Simulation summary

Q: What does r2SCAN+rVV10 give for (0001)-oriented wurtzite Ga0.67Sc0.33N between short-circuited hafnium-terminated HfN(111) electrodes (t = 8 cation layers, cation-ordered alloy (minority species in zigzag chains), HfN (B1) strained to lattice-match the film, monodomain state) (remark: not checked against measurements)?
A: The lower principal strain of the electrode to fit the film (positive if tensile) is 3.6 % and the higher principal strain of the electrode to fit the film (positive if tensile) is 3.6 %.

Q: What does r2SCAN+rVV10 give for (0001)-oriented wurtzite ZnO between short-circuited titanium-terminated TiC(111) electrodes (film: 8 cation layers, single domain, electrodes: rock-salt TiC strained to film) (remark: not checked against measurements)?
A: The lower principal strain of the electrode to fit the film (positive if tensile) is 5.7 % and the higher principal strain of the electrode to fit the film (positive if tensile) is 5.7 %.

Task: estimate the r2SCAN+rVV10 result for a shorted capacitor of polar (Pca21) Hf0.5Zr0.5O2 (001) between TiC(110) electrodes (8 cation planes thick, ordered alloy, rock-salt TiC strained to fit the film, single domain, polarization counted from cubic fluorite) (remark: not checked against measurements).
Answer: lower principal strain of the electrode to fit the film (positive if tensile) -0.8 % and higher principal strain of the electrode to fit the film (positive if tensile) 1.0 %

Q: What does r2SCAN+rVV10 give for a ferroelectric Pca2_1 Hf0.5Zr0.5O2(001) film sandwiched between Cr(110) electrodes under short-circuit conditions (8-cation-layer monodomain ordered-alloy film, abrupt interfaces, body-centered cubic chromium strained to match, cubic fluorite as the polarization reference) (remark: not checked against measurements)?
A: The lower principal strain of the electrode to fit the film (positive if tensile) is -5.4 % and the higher principal strain of the electrode to fit the film (positive if tensile) is -0.7 %.

Task: estimate the r2SCAN+rVV10 result for a shorted capacitor of polar (Pca21) Hf0.5Zr0.5O2 (111) between Rh(111) electrodes (10 cation planes thick, ordered alloy, fcc Rh strained to fit the film, abrupt single-domain model, polarization counted from cubic fluorite) (remark: not checked against measurements).
Answer: lower principal strain of the electrode to fit the film (positive if tensile) 0.5 % and higher principal strain of the electrode to fit the film (positive if tensile) 3.2 %